First-principles data

According to r²SCAN, polar orthorhombic (Pca21) ZrO2 with Sn on 6.25% of the cation sites (clamped to the polar phase's (001) plane at +2% biaxial strain, in its own lowest orientation, one quasi-random Zr30Sn2O64 cell) (remark: not checked against measurements) has an energy referenced to the polar Pca21 film of -12.3 meV per formula unit.
According to HSE06 on r²SCAN+rVV10 geometries, Ba-substituted m-phase ZrO2 (P21/c) with a Ba cation fraction of 6.25% and a compensating O-vacancy fraction of 3.12% (clamped to the polar phase's (001) plane at 0% biaxial strain, in its own lowest orientation, one quasi-random Zr30Ba2O62 cell) (remark: not checked against measurements) has an energy referenced to the polar Pca21 film of -27.5 meV per formula unit.
According to LDA, P42/nmc tetragonal ZrO2, Lu on 6.25% of cation sites, compensating O vacancies on 1.56% of O sites (clamped to the polar phase's (111) plane at -2% biaxial strain, in its own lowest orientation, one quasi-random Zr30Lu2O63 cell) (remark: the same calculation in r2SCAN+rVV10 missed its lab check) has an energy referenced to the polar Pca21 film of -33.5 meV per formula unit.
At the r²SCAN+rVV10 level, centrosymmetric orthorhombic (Pbcn) HfO2 with Ti dopants on 12.5% of the metal sites (clamped to the polar phase's (001) plane at 0% biaxial strain, in its own lowest orientation, one quasi-random Hf28Ti4O64 cell) (remark: not checked against measurements) shows an energy referenced to the polar Pca21 film of 46.4 meV per formula unit.
According to r²SCAN+rVV10, monoclinic (P21/c) HfO2 with Al on 12.5% of the cation sites and compensating vacancies on 3.12% of the O sites (clamped to the polar phase's (001) plane at -2% biaxial strain, in its own lowest orientation, one quasi-random Hf28Al4O62 cell) (remark: not checked against measurements; a more distorted form of the stress-free polar phase is lower) has an energy referenced to the polar Pca21 film of -69.5 meV per formula unit.
At the r²SCAN+rVV10 level, P21/c Hf0.5Zr0.5O2 with 6.25% of the cations replaced by Sn (clamped to the polar phase's (001) plane at 0% biaxial strain, in its own lowest orientation, one quasi-random Hf15Zr15Sn2O64 cell) (remark: not checked against measurements) shows an energy referenced to the polar Pca21 film of -28.7 meV per formula unit.
At the GGA-PBEsol level, P42/nmc tetragonal Hf0.5Zr0.5O2, Ba on 3.12% of cation sites, compensating O vacancies on 1.56% of O sites (clamped to the polar phase's (111) plane at -2% biaxial strain, in its own lowest orientation, one quasi-random Zr16Hf15BaO63 cell) (remark: the same calculation in r2SCAN+rVV10 missed its lab check; the tetragonal cell is distorted, and is tetragonal only on average) shows an energy referenced to the polar Pca21 film of 8.8 meV per formula unit.
At the GGA-PBEsol level, Sc-substituted m-phase HfO2 (P21/c) with a Sc cation fraction of 6.25% and a compensating O-vacancy fraction of 1.56% (clamped to the polar phase's (001) plane at +3% biaxial strain, in its own lowest orientation, one quasi-random Hf30Sc2O63 cell) (remark: not checked against measurements) shows an energy referenced to the polar Pca21 film of -124.7 meV per formula unit.
At the HSE06 on r²SCAN+rVV10 geometries level, non-polar orthorhombic (Pbcn) HfO2 with Y on 6.25% of the cation sites and Ta on 6.25% of the cation sites (clamped to the polar phase's (001) plane at -2% biaxial strain, in its own lowest orientation, one quasi-random Hf28Y2Ta2O64 cell) (remark: not checked against measurements) shows an energy referenced to the polar Pca21 film of -48.8 meV per formula unit.
According to LDA, antipolar orthorhombic (Pbca) HfO2 doped with 6.25 cat.% Y, charge-compensated by oxygen vacancies on 1.56% of the O sites (clamped to the polar phase's (001) plane at -3% biaxial strain, in its own lowest orientation, one quasi-random Hf30Y2O63 cell) (remark: not checked against measurements) has an energy referenced to the polar Pca21 film of -81.1 meV per formula unit.
At the LDA level, antipolar orthorhombic (Pbca) HfO2 with Gd on 6.25% of the cation sites and compensating vacancies on 1.56% of the O sites (clamped to the polar phase's (111) plane at -3% biaxial strain, in its own lowest orientation, one quasi-random Hf30Gd2O63 cell) (remark: not checked against measurements) shows an energy referenced to the polar Pca21 film of -11.7 meV per formula unit.
At the GGA-PBEsol level, polar orthorhombic (Pca21) Hf0.5Zr0.5O2 with Lu on 6.25% of the cation sites and compensating vacancies on 1.56% of the O sites (clamped to the polar phase's (001) plane at 0% biaxial strain, in its own lowest orientation, one quasi-random Hf15Zr15Lu2O63 cell) (remark: not checked against measurements) shows an energy referenced to the polar Pca21 film of 0.0 meV per formula unit.